Simulation summary

formula & system & theory & remark & result \\
\hline
unsupported (001) nanosheet comprising 6 cationic layers of orthorhombic Pca21-HfO$_{2}$ & polar axis c, with 2 H2O taken up on each face per 26 Å² cell, faces named by its polarization as cut & one-shot HSE06 on r2SCAN+rVV10 orbitals and geometries & not checked against measurements; the film left that phase as it relaxed, and what it became depends on the search & surface excess energy per unit area relative to the parent crystal and gaseous H$_{2}$O at 0 K, averaged over both sides -0.091 J m⁻²; energy with respect to the bulk monoclinic (P21/c) phase and isolated H$_{2}$O at 0 K 47.0 meV per cation \\
substrate-free ZrO$_{2}$ film 6 cation layers thick, cut parallel to the (110) plane of the tetragonal P42/nmc crystal & indexed on a 3.6 × 3.6 × 5.2 Å cell, with 1 HCl taken up on each face per 26 Å² cell & HSE06 on r2SCAN+rVV10 geometries & not checked against measurements; the film left that phase as it relaxed, and what it became depends on the search & surface excess energy per unit area relative to the parent crystal and gaseous HCl at 0 K, averaged over both sides 0.161 J m⁻²; energy with respect to the bulk monoclinic (P21/c) phase and isolated HCl at 0 K 139.8 meV per cation; energy of adsorption on the initially bare film, per HCl (negative when energetically favoured) -2.680 eV \\
unsupported (101) nanosheet comprising 8 cationic layers of orthorhombic Pca21-Hf$_{0.5}$Zr$_{0.5}$O$_{2}$ & polar axis c, Hf and Zr in alternate planes, with 2 H2O taken up on each face per 37 Å² cell & PBEsol on r2SCAN+rVV10 geometries & not checked against measurements; includes the effect of the field from its faces' net charge; it may have no barrier to the lower form; only metastable & surface excess energy per unit area relative to the parent crystal and gaseous H$_{2}$O at 0 K, averaged over both sides 0.424 J m⁻²; energy with respect to the bulk monoclinic (P21/c) phase and isolated H$_{2}$O at 0 K 177.0 meV per cation \\